Calculated properties

We ran GLLB-SC on monoclinic N$_{2}$SeS$_{2}$O$_{2}$ (C2/c, No. 15) (under 1.5 GPa) and found that its computed lowest direct band-gap energy E$_{dir}$ is 2.079 eV.

We ran HISS on Ag4OBrI (I4mm) (on the lattice of Na4OBrI) and found that its computed lowest direct band-gap energy E$_{dir}$ is 2.974 eV.

We ran r2SCAN+D3(BJ) on triclinic Hg$_{2}$AsI$_{2}$ (P$\bar{1}$, No. 2) (under 8 GPa) and found that its computed lowest direct band-gap energy E$_{dir}$ is 1.476 eV.

When orthorhombic TlPS$_{3}$ (Immm, No. 71) is calculated with DFT (LDA), the computed lowest direct band-gap energy E$_{dir}$ is 1.693 eV.

We ran DFT (LDA) on trigonal magnesium cadmium zinc sulfide (Mg$_{2}$CdZn$_{3}$S$_{6}$) (P3m1, No. 156) and found that its computed lowest direct band-gap energy E$_{dir}$ is 0.665 eV.

When rhombohedral indium gallium scandium nitride (InGaSc$_{2}$N$_{4}$) (R3m, No. 160) is calculated with HISS, the computed lowest direct band-gap energy E$_{dir}$ is 3.022 eV.

We ran GW (G₀W₀@PBE) on La2CuPS5 (Ima2) and found that its computed lowest direct band-gap energy E$_{dir}$ is 2.723 eV.

We ran DFT-HSE06 on monoclinic strontium hafnium vanadium oxide (SrHfV$_{2}$O$_{8}$) (C2/m, No. 12) (uniaxially strained by +1.5% along [001]) and found that its computed lowest direct band-gap energy E$_{dir}$ is 4.712 eV.